## the reaction CH2CH* → CH2C* + H* on Ru(10-11)
RPBE//rev-vdW-DF2 results
activation barrier from the adsorbed reactant: 0.17 eV